DFT results

KAlSeS (space group C2) by DFT-HSE06 -> density 2.504 g/cm³, mean distance to the nearest neighbour 2.551 Å, lattice constant a 8.173 Å, lattice constant b 11.09 Å, lattice constant c 5.954 Å, β of the conventional cell 119.4 °
PdPt4Fe5 (space group No. 123) by DFT-PBEsol -> formation energy -0.16 eV per atom
Ni2PtCo (space group No. 119), neutral V_Co, 32-atom cell by DFT-PBEsol -> density of states within about 0.4 eV of the Fermi level 1.330 states/eV per atom, spin polarisation near the Fermi level -51.83 %, net spin moment of the cell 26.47 μB, largest spin moment on one atom 1.905 μB
PtCoIr (space group No. 107), Mn_Ir, 1 in 18 by DFT-r2SCAN -> density of states within about 0.4 eV of the Fermi level 0.977 states/eV per atom, spin polarisation near the Fermi level 1.45 %, largest spin moment on one atom 3.795 μB